rev-vdW-DF2 predicts that adsorbed CH₃CCHC(CH₂)O on Mo(321) has a closest C(ads)–Mo(surf) contact of 2.17 Å, a closest O(ads)–Mo(surf) contact of 2.15 Å, a longest carbon-carbon bond length in the adsorbate of 1.52 Å and an intramolecular C–O bond length of the adsorbed species of 1.38 Å.